Calculated properties

Compound  Symmetry  System  Method  Remark  Result
clean TiN(100)  -  tricarbonyl(1,3-cyclohexadiene)ruthenium adsorbed on a full inhibitor layer of bis(dimethylamino)dimethylsilane (bound by SiMe2(NMe2)2 → SiC4H12N* + C2H6N*; 1.1 per nm²), less one molecule per cell,, surface cell area 1.78 nm², p = 10 Pa  transition-state theory on r²SCAN+rVV10  not checked against measurements; with estimated vibrations  log10 of the equilibrium fractional coverage by the intact molecule at 250 °C, ignoring reactions -4.4
interstitial N2 in a-InGaZnO4 (cooling rate 3 K/ps)  -  charge 0, as an N2 molecule, with N bonded to Zn at 2.18 Å, and N bonded to In at 2.42 Å  DFT-r2SCAN  a learned potential made the glass  bond length d(N-N) 1.096 Å; harmonic frequency of the defect's highest localized mode with the host clamped 2347 cm-1; mean q_Bader of that N -0.06 e
an O vacancy with added N near the interface of amorphous Al2O3 on amorphous In3GaZn2O8  -  6.7 Å into the amorphous In3GaZn2O8 from interface 2  HISS  one site in one model; the defect moves or rebonds away from this site; a lower structure may be missing; not checked against measurements  Eb(N) at constant q = +2 (vs. free N atom, Eb > 0 means bound) 1.04 eV; Eb(N) at EF = EC of a-In3GaZn2O8 (vs. free N atom, Eb > 0 means bound) 3.39 eV
the aqueous cleavage of the B-O bond of B(OH)2-OB(OH)2 (a cluster model of B2O3) by OH⁻  -  3 further explicit waters, etchant at 1 mol/L, an alternative to the lowest path found, associative path  r²SCAN-D4/SMD//B3LYP-D4  this method missed its lab check  ΔG‡(25 °C, largest rise from reactants or any earlier minimum) 45.1 kJ mol⁻¹
bare Ru(0001)  -  reaction Hf(OtBu)4 → C16H35HfO4* + H* (by C-H scission; Hf(OtBu)4 = tetrakis(tert-butoxo)hafnium) at a full inhibitor layer of ethanol (bound by EtOH → C2H5O* + ½ H2; 5.7 per nm²), less one molecule per cell,, 1.57 nm² cell  r²SCAN+rVV10  an unconfirmed saddle; the inhibitors move aside, over an unknown barrier  reacting C···H separation at the transition state 1.57 Å; reacting H···Ru separation at the transition state 1.69 Å; reacting C···Ru separation at the transition state 2.27 Å
wurtzite AlN with Zn on 4.17% of the cation sites and Hf on 4.17% of the cation sites  -  stress-free, one quasi-random Al44Zn2Hf2N48 cell  r²SCAN+rVV10  not checked against measurements  cell parameter a 3.131 Å; c-axis lattice parameter 4.995 Å
(3 1 0) APB with antiphase vector 1/2[1 -1 1] in RuAl (CsCl prototype)  -  -  LAK + Landauer transport  the same calculation in r2SCAN missed its lab check on pure metals' clean boundaries  RA product 2.37 fΩ m²; average reflection probability R 75.4 %; areal Landauer conductance 0.3183 ×10¹⁵ S/m²
GeH4 on the siloxane-terminated α-quartz SiO2(0001) surface  -  molecularly adsorbed at 0.70 per nm²  ωB97M-V//r²SCAN+rVV10  not checked against measurements  adsorption energy (negative if bound) -0.20 eV
monoclinic HfO2  #14  Sn dopant on a Hf site (Sn_Hf), lowest formation energy configuration for each q  DFT-r2SCAN  not checked against measurements  defect relaxation volume in charge state -2 at EF = E_VBM 16.2 Å³; relaxation volume for q = -2, EF at the CBM 14.5 Å³; dE_f/dε_∥ ((001) biaxial strain, tension positive, charge state -2, EF = E_VBM) -273 meV/%; first derivative of the defect formation energy with respect to tensile strain, [100] uniaxial stress, q = -2, Fermi level pinned at the top of the valence band -169 meV/%
B2V3  #127  -  r²SCAN+rVV10//rev-vdW-DF2  not checked against measurements  enthalpy of formation at 298 K (harmonic approximation) -0.811 eV/atom
rutile TiO2  -  epitaxial (111) film, -2% misfit strain, C2/m phase, ideal rutile frame with a ≤ b  PBEsol on r²SCAN+rVV10 geometries  this method missed its lab check  optical dielectric constant ε_opt (E ∥ a) 7.52; b-axis optical permittivity 7.52; ε^∞_cc 8.72
Pd adatom defect in free-standing monolayer MoSe2 (2H phase)  -  -  DFT-HSE06  such sites, shapes and spins missed their lab check  h_Pd above the outer atomic plane (q = 0) 1.38 Å; QB(Pd) at q = 0 0.01 e; total spin magnetisation (q = -1) 1 μB; shortest Pd–Se interatomic distance at charge -1 2.44 Å; h_Pd above the outer atomic plane (q = -1) 1.34 Å; QB(Pd) at q = -1 -0.02 e
La-substituted wurtzite GaN (4.17% cation-site substitution)  -  zero stress, one Ga46La2N48 special quasirandom structure (SQS)  DFT-HSE06  this method missed its lab check  calculated band gap Eg (counting any defect levels) 3.09 eV
pristine Cu(111)  -  reaction [C6H4N3]* + Ru(EtCp)2 → EtCp* + [C6H4N3]Ru(EtCp)* (Ru(EtCp)2 = bis(ethylcyclopentadienyl)ruthenium) at a full inhibitor layer of benzotriazole (bound by benzotriazole → C6H4N3* + ½ H2; 4.7 per nm²), surface cell area 1.48 nm², p = 10 Pa  transition-state theory on optB88-vdW//r²SCAN+rVV10  not checked against measurements; a surface atom is drawn up, over an unknown barrier; from a constrained structure, not a true saddle; with estimated vibrations  lg(k/s⁻¹) for the reaction starting from the adsorbed state, 250 °C -43.8
chlorine-passivated (2×1) reconstruction of the silicon (001) surface, outside the reaction site  -  reaction C2H2(g) → C2H2* (addition to dangling bonds; one C atom bonds to each site) at the two atoms of one dimer (bare Ge and bare Ge), 2.36 nm² slab cell  transition-state theory on ωB97M-V//r²SCAN+rVV10  r2SCAN+rVV10 missed its lab check on barriers  log₁₀ of the first-order rate constant for reaction from the adsorbed state, in s⁻¹, at 800 °C 10.2; log₁₀ of the first-order rate constant for reaction from the adsorbed state, in s⁻¹, at 1000 °C 10.5
polar orthorhombic (Pca21) Hf0.5Zr0.5O2 with Gd on 12.5% of the cation sites and compensating vacancies on 3.12% of the O sites  -  (111) film at -2% biaxial strain, one quasi-random Hf14Zr14Gd4O62 cell  DFT-r2SCAN  not checked against measurements  cell parameter a 5.236 Å; b-axis lattice parameter 5.073 Å; c-axis lattice parameter 5.137 Å
the transition state of the gas-phase protolysis AlH(CH3)2 + HI → AlH(CH3)I + CH4  -  singlet path  ωB97X-D3(BJ)  -  length of the forming H–C bond 1.74 Å; Mayer's bond order for the nascent hydrogen-carbon bond 0.16
Mo(110) with one threefold-site O atom per two top-layer Mo atoms (2×1 periodicity)  -  P atom (bonded to 3 H, and to Mo of the surface) of intact adsorbed PH3, adsorption density 0.89 nm⁻²  r²SCAN+rVV10  -  internuclear distance of the phosphorus-hydrogen bond 1.41 Å; P–Mo bond length to the surface 2.50 Å; z − z(top heavy atom of the adsorbate-free surface) 1.4 Å
amorphous In-Ga-Zn oxide (In:Ga:Zn = 5:1:3)  -  In atom (with a share of the trapped electrons; neighbours O at 2.10, 2.37 and 2.41 Å; nearest metal In at 3.01 Å; 1.69 Å from the defect) at an O vacancy (charge 0; the missing O was bonded to 3 In and 1 Zn; nearest metals In at 1.7 Å, In at 1.9 Å, Zn at 2.2 Å, In at 2.7 Å and In at 3.5 Å)  DFT-r2SCAN  a learned potential made the glass  Δns in the atomic sphere relative to the same atom without the defect 0.24
reaction TaF5(g) + 5/2 [AlH(CH3)2]2(g) → Ta(s) + 1/2 Al(CH3)3(g) + 4 Al(CH3)2F(g) + 1/2 Al(CH3)F2(g) + 5/2 H2(g)  -  -  RPBE//rev-vdW-DF2  this method missed its lab check, putting depositions too far uphill  ΔEel for the reaction -0.15 eV; ΔG_rxn (200 °C, each gas at 1 bar) -3.26 eV; ΔG_rxn (300 °C, each gas at 1 bar) -3.86 eV; ΔG_rxn (400 °C, each gas at 1 bar) -4.47 eV
cubic O3Y2  -  interstitial K atom (K_i)  DD-RSH-CAM  the carriers may be the host's own; a lower state may be missing; the host's gap may be too wide; this method missed its lab check  trap level Et − Ev (+1/0) 5.84 eV; donor ionization energy (+1/0) 1.24 eV
first intermediate in the aqueous cleavage of the Si-C bond of SiF3-CH2SiH3 (a cluster model of SiC or SiCO) by water  -  3 further explicit waters, in pure water, associative path; at this point: adduct  ωB97M-V/SMD//B3LYP-D4  -  Wiberg bond order (WBO) of the silicon–carbon bond to the leaving group 0.76; IAO-derived charge of the silicon center 1.94 e; charge of the departing C atom in the intrinsic atomic orbital basis -1.14 e; Wiberg bond index of the newly formed Si–O bond 0.55
PH3* → PH2* + H* on the Mo/N-terminated β-Mo2N(001) surface  -  -  rev-vdW-DF2  this method missed its lab check; the saddle is mainly another motion than the bond's breaking  forward barrier Ea,fwd, referenced to the adsorbed reactant 0.11 eV; saddle-point energy with respect to the gaseous reactant -1.16 eV
H_i defect in amorphous Ga-Zn oxide, cation ratio Ga:Zn = 1:1  -  charge +1, H bonded to an O whose neighbours are Zn at 2.05 Å, Zn at 2.05 Å, Ga at 2.19 Å, next O at 2.0 Å from the H  DFT-r2SCAN  a learned potential made the glass; this method's wavenumbers just missed their lab check  O-H stretching vibration wavenumber without anharmonic correction 3515 cm-1; r(O–H) 0.977 Å; H Bader charge 0.59 e